First-principles data

[EV93] Pb4SnS5 [I4/m], (110) surface, 19.7 Å film: ionization energy = 3.6 eV
[HISS] MnLi2TeO6(100) surface [C2], 7.1 Å slab: ionization energy = 9.0 eV
[GGA-PBEsol] tin ditelluride(110) surface [Pa-3], 5.3 Å slab: ionization energy = 4.8 eV
[HSE06 hybrid DFT] ordered InP0.5Sb0.5(100) surface [C2], 10.9 Å slab: ionization energy = 5.2 eV
[HSE06 hybrid DFT] Hg2CdSe3(010) surface [Cc], 13.0 Å slab: ionization energy = 5.8 eV
[HISS] silicon disulfide, slab cut parallel to the (010) plane, approx. thickness 12 Å, O instead of the outermost S: ionization energy = 8.2 eV
[DFT-LDA] calcium zinc oxysulfide(11-20) surface [P6_3mc], 5.6 Å slab: ionization energy = 5.3 eV
[r2SCAN+D3(BJ)] ZnSr2O2I2 [I4/mmm], two-dimensional (2D) nanosheet, 3 monolayers: ionization energy = 5.4 eV
[mBEEF] Al2CuSe3I(010) surface [Cm], 9.7 Å slab: ionization energy = 5.4 eV
[r2SCAN+D4] sodium hydrosulfide(11-20) surface [R3m], 15.5 Å slab: ionization energy = 5.7 eV
[r2SCAN meta-GGA] TiZnBaSe4(100) surface [P4/nbm], 4.1 Å slab: ionization energy = 5.7 eV
[r2SCAN meta-GGA] AcFBrI, neutral V_Ac defect in a sheet, supercell size: 36 atoms (remark: doubtful): ionization energy = 6.7 eV
[GGA-PBEsol] Ba2CdZnO2S2 [P3m1], (11-20) surface, 6.1 Å film: ionization energy = 4.6 eV
[GGA-PBEsol] LaHfSbO6 [P312], (11-20) surface, 8.1 Å film: ionization energy = 6.7 eV
[HSE06 hybrid DFT] AgLiC2(11-20) surface [P-6m2], 3.8 Å slab: ionization energy = 7.0 eV
[r2SCAN+D3(BJ)] UO2Br [Cmcm], two-dimensional (2D) nanosheet, 2 monolayers: ionization energy = 6.1 eV